Calculations on an O-site vacancy complexed with Mg on the Hf site in ferroelectric orthorhombic hafnia (charge -1, spin 1/2, on the O site with 3 Hf at a mean 2.10 Å, about C1 symmetry, nucleus: O with 4 Hf at 2.06 to 2.25 Å, 5.46 Å from the atom with the most spin) with PBEsol on HSE06 geometries (remark: the electron may be partly the host's own) yield an isotropic ¹⁷O HFCC of -11.6 MHz, an anisotropic part b of the ¹⁷O hyperfine interaction (A∥ = a_iso + 2b) of -1.60 MHz, a ¹⁷O C_Q of -1.11 MHz and a local spin population from Voronoi analysis of 0.012 electrons.